[r2SCAN] beta-ZrSi, ε = +2.25% along [100], all other strain components zero: D(E) averaged from about 0.2 eV below to about 0.2 eV above E_F = 0.262 states/eV per atom, average band velocity magnitude at E_F = 4.776 10⁵ m/s, strain energy = 6.370 meV per atom, σ (uniaxial, tension positive) = 5.045 GPa
[PBEsol] Mo4InAlC2 in P-6m2: D(E) averaged from about 0.2 eV below to about 0.2 eV above E_F = 0.559 states/eV per atom
[PBEsol] La4Ir3Zn in Pmm2, +4.5% strain applied along the [100] axis: D(E) averaged from about 0.2 eV below to about 0.2 eV above E_F = 0.661 states/eV per atom, strain energy = 8.410 meV per atom, σ (uniaxial, tension positive) = 2.496 GPa
[optB88-vdW] Hf2Nb2B3 in C2/m: D(E) averaged from about 0.2 eV below to about 0.2 eV above E_F = 0.499 states/eV per atom
[HSE06] PdCu2Te6 in P-31m, biaxially strained by +1.5% in the (0001) plane: D(E) averaged from about 0.2 eV below to about 0.2 eV above E_F = 0.393 states/eV per atom
[HSE12s] B2 CoFe in Pm-3m, ε = +1.6% along [001], all other strain components zero: D(E) averaged from about 0.2 eV below to about 0.2 eV above E_F = 0.118 states/eV per atom, spin polarisation near the Fermi level = 95.61 %, largest single-site spin moment (m_max) = 3.460 Bohr magnetons; vs lab value: unstrained CoFe (Pm-3m): ordered moment = 2.9 μB (for Fe, ordered alloy, neutron diffraction and magnetometer)
[PBEsol+SOC] Pt2Cu7 in P-31m: D(E) averaged from about 0.2 eV below to about 0.2 eV above E_F = 0.418 states/eV per atom
[WC] Ag2Zn5Al in I4/mmm, started as I4mm: D(E) averaged from about 0.2 eV below to about 0.2 eV above E_F = 0.311 states/eV per atom
[r2SCAN] Nb2SC MAX phase: D(E) averaged from about 0.2 eV below to about 0.2 eV above E_F = 0.424 states/eV per atom
[r2SCAN] V8Au in I4/mmm: D(E) averaged from about 0.2 eV below to about 0.2 eV above E_F = 0.951 states/eV per atom
[PBEsol] Ti2N2S in P-3m1: D(E) averaged from about 0.2 eV below to about 0.2 eV above E_F = 0.058 states/eV per atom, shear modulus (VRH average) = 85.83 GPa, polycrystalline Young's modulus (Hill) = 222.6 GPa, C11 = 295.4 GPa, C12 = 154.7 GPa, C13 = 113.1 GPa
[PBEsol] Zr2N2Te in P-3m1, +1.5% strain applied along the [11-20] axis: D(E) averaged from about 0.2 eV below to about 0.2 eV above E_F = 0.137 states/eV per atom, strain energy = 1.876 meV per atom, σ (uniaxial, tension positive) = 2.464 GPa
[r2SCAN] Sr2Zn3Ga4Pb in P-4m2, ε = +1.6% along [110], all other strain components zero: D(E) averaged from about 0.2 eV below to about 0.2 eV above E_F = 0.327 states/eV per atom, strain energy = 1.225 meV per atom, σ (uniaxial, tension positive) = 1.407 GPa
[BEEF-vdW] Ir7Ni3 in C2/m, biaxially strained by +1.5% in the (001) plane: D(E) averaged from about 0.2 eV below to about 0.2 eV above E_F = 1.458 states/eV per atom, spin polarisation near the Fermi level = 1.27 %, largest single-site spin moment (m_max) = 0.470 Bohr magnetons
[AM05] CrCo2B4 in Immm: D(E) averaged from about 0.2 eV below to about 0.2 eV above E_F = 0.401 states/eV per atom
[PBEsol] Co5PdMn2 in R3m: D(E) averaged from about 0.2 eV below to about 0.2 eV above E_F = 1.193 states/eV per atom, spin polarisation near the Fermi level = -43.65 %, largest single-site spin moment (m_max) = 1.701 Bohr magnetons